Simulation summary

r2SCAN with semicore states gives a Zn atom (bonded to 4 O at 1.89 to 2.02 Å) in InGaZnO4 (amorphous, low density, 5.53 g/cm³) (no defects, quench #8) (remark: such values missed their lab check; a learned potential made the glass) a quadrupole coupling C_Q of ⁶⁷Zn of -21.0 MHz.